Q: What does r²SCAN give for Re_Ga in gallium arsenide (GaAs) (neutral)?
A: The direction-independent on-site spring constant k of rhenium is 20.8 eV/Å².

Q: What does r²SCAN give for Re_Si in Si (charge -1)?
A: The direction-independent on-site spring constant k of rhenium is 22.0 eV/Å².